Computed values

Calculations on an O atom (bonded to 1 In, 1 Ga and 2 Zn at 1.87 to 2.29 Å) in InGaZnO4 in a low-density amorphous state at 5.24 g/cm³ (non-defective cell, melt-quench realization 1) with LAK on r²SCAN geometries (remark: such values missed their lab check; a learned potential made the glass) yield a ¹⁷O QCC (C_Q) of 1.97 MHz.
With HSE06-D3//r²SCAN+rVV10, we obtain for propane adsorbed on α-cristobalite SiO2(101) with 4.9 single silanols per nm² (molecularly adsorbed at 0.61 per nm²) (remark: the same calculation in r2SCAN+rVV10 missed its lab check) a ΔE_ads (negative means binding) of -0.35 eV.